mBEEF run on YIr4Ga6, (001) film, about 9 Å thick (on the ordered crystal's own axes), with Cd for the outermost Ga finished: density of states within about 0.2 eV of the Fermi energy = 0.647 states/eV per atom
GAM run on CaAg2Ga2 (space group P4/nmm) finished: density of states within about 0.2 eV of the Fermi energy = 0.444 states/eV per atom
PBEsol run on Cr2C (space group R-3m, rhombohedral), (11-20) surface, 4.1 Å thin film finished: density of states within about 0.2 eV of the Fermi energy = 1.343 states/eV per atom
r2SCAN run on La3Mn2N5 (space group Immm, orthorhombic), (1 0 0) surface, 7.2 Å thin film (remark: not the ground state) finished: density of states within about 0.2 eV of the Fermi energy = 0.385 states/eV per atom, spin polarisation near the Fermi level = 23.61 %, largest on-site spin moment = 3.160 Bohr magnetons